Calculated properties

With optPBE-vdW, we obtain for the neutral As vacancy (4-fold site) in Ca2AgCu4As3 (calcium silver copper arsenide) (P-4m2, #115) (30 atoms/cell) an electronic DOS in a window of about ±0.4 eV centered on the Fermi energy of 0.316 states/eV per atom.
Calculations on Ta-site Zr in HfTa2Nb3N6 (hafnium tantalum niobium nitride) (P-6m2, #187) (sublattice concentration 1/8) with DFT-PBEsol yield an electronic DOS in a window of about ±0.4 eV centered on the Fermi energy of 0.245 states/eV per atom.
With rev-vdW-DF2, we obtain for Al-site Hg (13-fold site) in intermetallic MnNi2Al3 (P4/mmm, #123) (sublattice concentration 1/12) an electronic DOS in a window of about ±0.4 eV centered on the Fermi energy of 0.501 states/eV per atom, a DOS spin polarization near EF of -8.83 %, a M_tot per cell of 9.722 Bohr magnetons and a largest on-site spin moment of 2.507 Bohr magnetons.
With DFT (LDA), we obtain for Te-site S in NaCl-type GaTe (sublattice concentration 1/27) (remark: doubtful) an electronic DOS in a window of about ±0.4 eV centered on the Fermi energy of 0.457 states/eV per atom.
With DFT-PBEsol, we obtain for a neutral Ca-on-Pd antisite (site 2 of 2) in CaYPd6 (P-6m2) (24-atom cell) an electronic DOS in a window of about ±0.4 eV centered on the Fermi energy of 0.400 states/eV per atom.
Calculations on intermetallic TiCu5 (F-43m, #216) with TM yield an electronic DOS in a window of about ±0.4 eV centered on the Fermi energy of 0.591 states/eV per atom.
With SOGGA, we obtain for the neutral Hf vacancy in Mg3Hf2TaN6 (magnesium hafnium tantalum nitride) (C2/m, #12) (36 atoms/cell) an electronic DOS in a window of about ±0.4 eV centered on the Fermi energy of 0.277 states/eV per atom.
With DFT-HSE06, we obtain for intermetallic MoPt6Ni5 (Cmmm, #65) an electronic DOS in a window of about ±0.4 eV centered on the Fermi energy of 0.434 states/eV per atom, a DOS spin polarization near EF of -14.97 % and a largest on-site spin moment of 1.060 Bohr magnetons.
With DFT-HSE06, we obtain for intermetallic Ta3Sn (Pm-3n, #223) an electronic DOS in a window of about ±0.4 eV centered on the Fermi energy of 0.778 states/eV per atom.
With optB88-vdW, we obtain for Bi1 Ge2 In1 Te5 (P3m1, #156) an electronic DOS in a window of about ±0.4 eV centered on the Fermi energy of 0.310 states/eV per atom.
Calculations on the neutral Cr vacancy in intermetallic Hf2Cr3Mn (R-3m, #166) (24 atoms/cell) with DFT-PBEsol yield an electronic DOS in a window of about ±0.4 eV centered on the Fermi energy of 0.966 states/eV per atom.
With DFT-HSE06, we obtain for AgIn3Sn2S8 (silver indium tin sulfide) (R3m, #160) (remark: doubtful: the average over energy may be far from the value at the Fermi level itself, and can even change the other way) an electronic DOS in a window of about ±0.4 eV centered on the Fermi energy of 0.042 states/eV per atom.
With DFT-r2SCAN, we obtain for Sb substituting for Bi (next to 4 Bi and 4 La) in LaGaBi2 (P6/mmm) (1 in 24) an electronic DOS in a window of about ±0.4 eV centered on the Fermi energy of 0.283 states/eV per atom.
With DFT-PBEsol, we obtain for neutral H in an interstitial position in intermetallic TaRuRh2 (P4/mmm, #123) (32 atoms/cell) an electronic DOS in a window of about ±0.4 eV centered on the Fermi energy of 0.713 states/eV per atom.
Calculations on MgRu6As4 (magnesium ruthenium arsenide) (P-6m2, #187) with DFT-HSE06 yield an electronic DOS in a window of about ±0.4 eV centered on the Fermi energy of 0.379 states/eV per atom.
With vdW-DF3-opt1, we obtain for Y2InP (yttrium indium phosphide) (R-3m, #166) an electronic DOS in a window of about ±0.4 eV centered on the Fermi energy of 0.518 states/eV per atom.
With DFT-HSE06, we obtain for intermetallic Ca5Cu2In (Fmmm, #69) an electronic DOS in a window of about ±0.4 eV centered on the Fermi energy of 0.518 states/eV per atom.
With DFT-PBEsol, we obtain for the neutral Mg vacancy in Mg2Ir2Si (magnesium iridium silicide) (P4/mbm, #127) (40 atoms/cell) an electronic DOS in a window of about ±0.4 eV centered on the Fermi energy of 0.355 states/eV per atom.
With DFT-HSE06, we obtain for a neutral Sb antisite on the As site in As1 In4 N2 Sb1 (Pmm2, #25) (32 atoms/cell) an electronic DOS in a window of about ±0.4 eV centered on the Fermi energy of 0.158 states/eV per atom.
Calculations on Mn4ZnN3 (P63/mmc) with PBEsol+U yield an electronic DOS in a window of about ±0.4 eV centered on the Fermi energy of 0.338 states/eV per atom, a DOS spin polarization near EF of 39.74 % and a largest on-site spin moment of 4.113 Bohr magnetons.
With DFT-r2SCAN, we obtain for intermetallic InBi (P2/m, #10) an electronic DOS in a window of about ±0.4 eV centered on the Fermi energy of 0.490 states/eV per atom.
Calculations on Cr substituting for Mn in MnNi6Ga (P4/mmm) (1 in 4) with DFT-r2SCAN yield an electronic DOS in a window of about ±0.4 eV centered on the Fermi energy of 0.703 states/eV per atom, a DOS spin polarization near EF of -17.75 %, a M_tot per cell of 24.21 Bohr magnetons and a largest on-site spin moment of 3.653 Bohr magnetons.
With rVV10, we obtain for vanadium-site Mo (site 1 of 2) in Sb2 Se4 V1 (P-1, #2) (sublattice concentration 1/4) an electronic DOS in a window of about ±0.4 eV centered on the Fermi energy of 0.530 states/eV per atom, a DOS spin polarization near EF of 36.59 %, a M_tot per cell of 10.69 Bohr magnetons and a largest on-site spin moment of 2.457 Bohr magnetons.
With N12, we obtain for intermetallic Zr3MoZn2 (Cmmm, #65) an electronic DOS in a window of about ±0.4 eV centered on the Fermi energy of 0.795 states/eV per atom.
With DFT-r2SCAN, we obtain for Fe-site Cr in Heusler Co2FeSi (sublattice concentration 1/8) an electronic DOS in a window of about ±0.4 eV centered on the Fermi energy of 0.227 states/eV per atom, a DOS spin polarization near EF of 40.85 %, a M_tot per cell of 45.99 Bohr magnetons and a largest on-site spin moment of 3.099 Bohr magnetons.
With DFT-r2SCAN, we obtain for Cl substituting for Br in SrCoO2Br (Cmcm) (1 in 6) (remark: doubtful: the cells may be in different spin or electronic states, so their differences needn't come from the stated change) an electronic DOS in a window of about ±0.4 eV centered on the Fermi energy of 0.033 states/eV per atom, a DOS spin polarization near EF of -96.65 % and a largest on-site spin moment of 1.754 Bohr magnetons.
Calculations on a neutral Mo vacancy (site 3 of 3) in NbMo7 (R-3m) (32-atom cell) with DFT-r2SCAN yield an electronic DOS in a window of about ±0.4 eV centered on the Fermi energy of 0.589 states/eV per atom.
With DFT-r2SCAN, we obtain for Se-site Bi (next to 2 Ta and 1 W) in S3 Se1 Ta1 W1 (P1, #1) (sublattice concentration 1/4) an electronic DOS in a window of about ±0.4 eV centered on the Fermi energy of 0.358 states/eV per atom.
Calculations on a neutral P interstitial in tetragonal GeP (I4mm) (32-atom cell) with DFT-HSE06 yield an electronic DOS in a window of about ±0.4 eV centered on the Fermi energy of 0.225 states/eV per atom.
With DFT-PBEsol, we obtain for Fe-site Zn in cubic perovskite SrFeO3 (sublattice concentration 1/8) an electronic DOS in a window of about ±0.4 eV centered on the Fermi energy of 0.196 states/eV per atom, a DOS spin polarization near EF of -21.09 %, a M_tot per cell of 22.98 Bohr magnetons and a largest on-site spin moment of 2.590 Bohr magnetons.
With DFT-PBEsol, we obtain for Al-site Cd in τ-MnAl (P4/mmm, #123) (sublattice concentration 1/16) (remark: doubtful: it relaxed to a cell whose proportions differ from the given one's by over 8%) an electronic DOS in a window of about ±0.4 eV centered on the Fermi energy of 0.596 states/eV per atom, a DOS spin polarization near EF of -40.43 %, a M_tot per cell of 36.76 Bohr magnetons and a largest on-site spin moment of 2.356 Bohr magnetons.
Calculations on a neutral Ir antisite on the vanadium site in intermetallic VWIr2 (P4/mmm, #123) (32 atoms/cell) with optB88-vdW yield an electronic DOS in a window of about ±0.4 eV centered on the Fermi energy of 0.729 states/eV per atom.